DFT results

Na₂Pb₂Cl₃I₃ [P4̄m2] | DFT-LDA | hole mass (harmonic mean over directions): 0.501 m_e
Y2In2AlN5 [Imm2], at 3 GPa | DFT (PBE) (remark: doubtful) | hole mass (harmonic mean over directions): 0.561 m_e
ordered Al₀.₅Ga₁.₅O₃ [R3] | DFT-LDA | hole mass (harmonic mean over directions): 1.456 m_e
strontium calcium titanium oxide SrCaTi₂O₆ [Cmcm], (001) plane strained biaxially by +2%, remaining dimensions unchanged | PW91 (remark: doubtful) | hole mass (harmonic mean over directions): 1.785 m_e
HfSi₂N₄ [R3m] | DFT (PBEsol) (remark: doubtful) | hole mass (harmonic mean over directions): 1.136 m_e
Ba₄Y₂ScInSe₁₀ [Cm] | DFT-LDA | hole mass (harmonic mean over directions): 0.441 m_e
sodium tantalum niobium oxide Na₂TaNbO₆ [R3], pressurized to 4 GPa | revPBE (remark: doubtful) | hole mass (harmonic mean over directions): 6.566 m_e
Ta3SbO10 [Pm] | PBE+U | hole mass (harmonic mean over directions): 2.394 m_e
KInBr2 [P-3m1] | r2SCAN meta-GGA (remark: doubtful) | hole mass (harmonic mean over directions): 1.217 m_e
Tl₄Ga₄S₃Se₅ [P3m1], -2% (0001) biaxial strain | PBE+D3(BJ) | hole mass (harmonic mean over directions): 0.527 m_e | energy relative to the unstrained cell: 6.101 meV/atom | mean in-plane stress, positive in tension: -1.856 GPa
ordered Hf₀.₅Zr₀.₅O₂ [Pc], pressurized to 5 GPa | DFT (PBE) (remark: doubtful) | hole mass (harmonic mean over directions): 2.615 m_e
barium titanium tin oxide Ba₃Ti₂SnO₉ [Cmmm] | DFT (PBE) (remark: doubtful) | hole mass (harmonic mean over directions): 1.236 m_e